Simulation summary

Formula & System & Method & Remark & ΔE‡ from the separately adsorbed reactants [eV] \\
\hline
reaction Ir(MeCp)(chd)* + H* → Ir(chd)* + MeCpH* on Ir(100) & MeCpH: 1-methylcyclopentadiene, chd: 1,3-cyclohexadiene & RPBE//rev-vdW-DF2 & an adsorbate's ring lies on the surface, and has nearly left its metal; the saddle is only one stage's, and another may be higher; the barrier may be far too high, as the path may not begin at the reactant's lowest pose; DFT didn't follow the whole path & 1.00 \\